At the TASK level, the O interstitial near the SiO2/4H-SiC(11-20) interface (3.5 Å from interface 1 on the a-SiO2 side, q = +1: 1 O + 1 Si neighbours, q = -2: 2 Si neighbours) (remark: one site in one model; the defect moves or rebonds away from this site; not converged with the cell's size; its depth differs with its charge; the same calculation in HSE06 missed its lab check) shows a disproportionation energy U_eff for 2 D^q → D^(q+1) + D^(q−1), q = -1 of -1.46 eV.